DFT results

r²SCAN+rVV10 gives AlPSe3S [P1] a distance to the convex hull of 10 meV per atom, a crystal binding energy relative to isolated atoms of 3.60 eV atom⁻¹ and a theoretical density of 3.63 g cm⁻³. r²SCAN with HSE06 band edges predicts that Mg on the Ga site in Ga5As3S3 [Pmm2, no. 25] (on the 2g position, fractional coordinates 0, 0.35, 0.03) (remark: further charges may be stable) has an unpaired electron count at charge 0 of 1 and an unpaired electron count at charge -1 of 0.00.